Pd$_{4}$InAl intermetallic (space group #26) by r2SCAN -> r²SCAN ΔE$_{ads}$(H) -0.33 eV
MgCuZn (space group Imma), slab: large by r2SCAN -> r²SCAN ΔE$_{ads}$(H) -0.33 eV, r²SCAN adsorption energy of CH$_{3}$ 0.62 eV, r2SCAN adsorption energy of H relative to that of CH$_{3}$ -0.96 eV
fcc Ni, (111) surface plane by r2SCAN -> r²SCAN ΔE$_{ads}$(H) -0.51 eV, r²SCAN ΔE$_{ads}$(S) -1.92 eV, E$_{ads}$(H) − E$_{ads}$(S) (r2SCAN) 1.41 eV
Cs1 Ir1 Ru1 Si2(001) surface (space group I-4m2, No. 119), slab: large by r2SCAN -> r²SCAN ΔE$_{ads}$(H) -0.66 eV, r²SCAN adsorption energy of CO -0.91 eV, r2SCAN adsorption energy of H relative to that of CO 0.25 eV
Ni$_{16}$CuGa$_{7}$Al$_{8}$ intermetallic (space group #35), (001) surface plane, slab: large by r2SCAN -> r²SCAN ΔE$_{ads}$(H) -0.57 eV, r²SCAN ΔE$_{ads}$(Cl) -1.18 eV, E$_{ads}$(H) − E$_{ads}$(Cl) (r2SCAN) 0.61 eV
Ni$_{7}$Pt$_{4}$Te (nickel platinum telluride) (space group #123), (001) surface plane by r2SCAN -> r²SCAN ΔE$_{ads}$(H) -0.35 eV, r²SCAN adsorption energy of CO -1.53 eV, r2SCAN adsorption energy of H relative to that of CO 1.18 eV
LaIr$_{2}$Si$_{2}$ (lanthanum iridium silicide) (space group #139), (001) surface plane, slab: large by r2SCAN -> r²SCAN ΔE$_{ads}$(H) -0.25 eV, r²SCAN adsorption energy of CO -2.05 eV, r2SCAN adsorption energy of H relative to that of CO 1.80 eV
Ir5Pt6Cu4 (space group P-3m1), (0001) surface, slab: large by r2SCAN -> r²SCAN ΔE$_{ads}$(H) -0.37 eV, r²SCAN adsorption energy of OOH 4.37 eV, r2SCAN adsorption energy of H relative to that of OOH -4.74 eV
ScTiN$_{2}$ (scandium titanium nitride) (space group #129), (110) surface plane, slab: large by r2SCAN -> r²SCAN ΔE$_{ads}$(H) 0.17 eV
Ta3Sn (space group P4/nmm), (001) surface, slab: large by r2SCAN -> r²SCAN ΔE$_{ads}$(H) -0.43 eV
Ni$_{7}$Pt$_{2}$B$_{8}$ (nickel platinum boride) (space group #12), (001) surface plane, slab: large by r2SCAN -> r²SCAN ΔE$_{ads}$(H) -0.33 eV, r²SCAN ΔE$_{ads}$(S) -1.04 eV, E$_{ads}$(H) − E$_{ads}$(S) (r2SCAN) 0.71 eV
Ta$_{5}$FeRu$_{6}$ intermetallic (space group #71), (123) surface plane by r2SCAN -> r²SCAN ΔE$_{ads}$(H) -0.96 eV
TaRuTe$_{4}$ (tantalum ruthenium telluride) (space group #31), (001) surface plane, slab: large by r2SCAN -> r²SCAN ΔE$_{ads}$(H) 0.41 eV, r²SCAN adsorption energy of OOH 4.17 eV, r2SCAN adsorption energy of H relative to that of OOH -3.76 eV
BiCuS (bismuth copper sulfide) (space group #1) by r2SCAN (remark: +0.00 eV and +0.03 eV on other faces) -> r²SCAN ΔE$_{ads}$(H) 0.29 eV
Mn$_{5}$Si (manganese silicide) (space group #12), (11$\bar{2}$) surface plane by r2SCAN -> r²SCAN ΔE$_{ads}$(H) -0.68 eV, r²SCAN ΔE$_{ads}$(S) -2.48 eV, E$_{ads}$(H) − E$_{ads}$(S) (r2SCAN) 1.80 eV
MgHf$_{3}$Zn$_{2}$Al$_{18}$ intermetallic (space group #25), (001) surface plane, slab: large by r2SCAN -> r²SCAN ΔE$_{ads}$(H) 0.08 eV, r²SCAN ΔE$_{ads}$(N) -1.57 eV, E$_{ads}$(H) − E$_{ads}$(N) (r2SCAN) 1.65 eV